First-principles data

formula & system & theory & remark & result \\
\hline
interstitial oxygen at the Σ3 (111)[1$\bar{1}$0] symmetric tilt GB in NiAl (CsCl structure type) & 1 solute atom per 0.57 nm² & DFT-r2SCAN & not checked against measurements & Rice-Wang change in the work of separation per solute atom (negative if embrittling) (solute at its most stable site on either fracture surface) -1.14 eV; change in the work of separation per area (solute at its most stable site on either fracture surface) -0.32 J/m²; free-surface segregation energy from an interstitial site in bulk NiAl (negative if bound) (solute at its most stable site on either fracture surface) -2.55 eV \\
gaseous Hf(OiPr)⁺ & singlet, cation of: isopropoxohafnium & ωB97X-D3(BJ) & - & Hf-O distance 1.787 Å \\
an adlayer of atomic N on Si-terminated ZrSi2(021) (axes c < a < b) & 0.92 nm² cell & harmonic free energies on RPBE//rev-vdW-DF2 & not checked against measurements; rough, and ignores reactions & equilibrium coverage (200 °C, under 10 Pa of N2) 1.1 per nm²; equilibrium coverage (300 °C, under 10 Pa of N2) 1.1 per nm²; equilibrium coverage (400 °C, under 10 Pa of N2) 0.0 per nm² \\
GaAs & nearest-neighbor V$_\text{As}$–P$_\text{As}$ pair, lowest-energy state along the hop path & DFT-HSE06 & the same calculation in r2SCAN missed its lab check & lowest principal value of the elastic dipole (positive if it expands the crystal) (charge -1, Fermi level at the valence band top) -18.8 eV; middle principal value of the elastic dipole (positive if it expands the crystal) (charge -1, Fermi level at the valence band top) -18.7 eV; highest principal value of the elastic dipole (positive if it expands the crystal) (charge -1, Fermi level at the valence band top) -4.1 eV \\
SiO$_{2}$(101) surface in the α-cristobalite phase with a silanol number of 4.9 OH/nm² (single silanols) & etch step (*CH2)SiF2(CH3) + H2O(g) → *CH3 + SiF2(CH3)(OH)(g) (H2O breaking the last Si-C back bond), computational cell spanning 1.63 nm² in the surface plane & rev-vdW-DF2//r2SCAN+rVV10 & r2SCAN+rVV10 missed its lab check on barriers & activation barrier (from the adsorbed state) 2.16 eV; transition-state energy (relative to the separated reactants) 1.53 eV; reverse barrier (from the adsorbed products) 2.57 eV \\
clean AlN(10$\bar{1}$0) surface after uptake of 19.4 F atoms/nm² & reaction F(g) → F(surface), simulation cell with a 0.93 nm² cross-section parallel to the surface & HSE06//r2SCAN+rVV10 & not checked against measurements; a rebuilt layer, which a real surface needn't reach & mean reaction energy (from zero up to this coverage) -4.52 eV \\
SiBCN (amorphous, 8 at% H, model formula Si$_{28}$B$_{24}$N$_{54}$C$_{8}$H$_{10}$) & reaction Si-N + H2O → Si-OH + H-N of one molecule with one Si-N bond, single bond of length 1.86 Å chosen for a low saddle-point energy, nearest neighbours 3 N and 1 C for the attacked Si and 3 Si for the leaving N, angles to the bond at the latter 107° and 119° & r2SCAN+rVV10 & this method missed its lab check on reaction energies; the glass is a bond-switching model; this glass's gap and easiest reactions may be those of defects & free energy of reaction (each gas at 1 bar, 25 °C) -1.27 eV; free energy of reaction (each gas at 1 bar, 400 °C) -0.63 eV; free energy of reaction (each gas at 1 bar, 900 °C) 0.18 eV \\
removal of NCO from gaseous MoF$_{5}$(NCO) to leave MoF$_{5}$ & - & PBE0-D3(BJ)//ωB97X-D3(BJ) & not checked against measurements & bond dissociation energy at 0 K 2.46 eV \\